DFT results

Hf2TiC3 [P-3m1], interstitial Co | r2SCAN meta-GGA | change of the cell's net moment with one Co atom added: 1.34 μB
Cd7ZnTe8 [F-43m], interstitial Co | r2SCAN+rVV10 | change of the cell's net moment with one Co atom added: 2.93 μB